Simulation summary

[DFT-r2SCAN] Cu4GaP10 (R3m): imaginary part of the interband dielectric function at 0.5 eV = 15, imaginary part of the interband dielectric function at 0.75 eV = 5.6, imaginary part of the interband dielectric function at 1 eV = 3.0, imaginary part of the interband dielectric function at 1.25 eV = 2.0, imaginary part of the interband dielectric function at 1.5 eV = 2.1, imaginary part of the interband dielectric function at 2 eV = 7.1
[r²SCAN+rVV10] LaRhSb (I41md, No. 109): imaginary part of the interband dielectric function at 0.5 eV = 40, imaginary part of the interband dielectric function at 0.75 eV = 26, imaginary part of the interband dielectric function at 1 eV = 18, imaginary part of the interband dielectric function at 1.25 eV = 24, imaginary part of the interband dielectric function at 1.5 eV = 19, imaginary part of the interband dielectric function at 2 eV = 16
[DFT-r2SCAN] Rh8SnGe2 (Immm, No. 71): imaginary part of the interband dielectric function at 3 eV = 13, imaginary part of the interband dielectric function at 5 eV = 6.7
[DFT-r2SCAN] Gd3Zn11 (Immm, No. 71): imaginary part of the interband dielectric function at 0.5 eV = 70, imaginary part of the interband dielectric function at 0.75 eV = 57, imaginary part of the interband dielectric function at 1 eV = 40, imaginary part of the interband dielectric function at 1.25 eV = 34, imaginary part of the interband dielectric function at 1.5 eV = 31, imaginary part of the interband dielectric function at 2 eV = 21
[DFT-r2SCAN] Ni8GaAs2 (C2/m, No. 12): imaginary part of the interband dielectric function at 3 eV = 10, imaginary part of the interband dielectric function at 5 eV = 7.5
[DFT-r2SCAN] Zr2Zn3Al (Pmm2, No. 25): imaginary part of the interband dielectric function at 0.5 eV = 34, imaginary part of the interband dielectric function at 0.75 eV = 28, imaginary part of the interband dielectric function at 1 eV = 24, imaginary part of the interband dielectric function at 1.25 eV = 23, imaginary part of the interband dielectric function at 1.5 eV = 20, imaginary part of the interband dielectric function at 2 eV = 17
[DFT-r2SCAN] Au4InAl (C2/m): imaginary part of the interband dielectric function at 3 eV = 11, imaginary part of the interband dielectric function at 5 eV = 4.5
[DFT-r2SCAN] ScHfCuGa (F-43m): imaginary part of the interband dielectric function at 3 eV = 11, imaginary part of the interband dielectric function at 5 eV = 11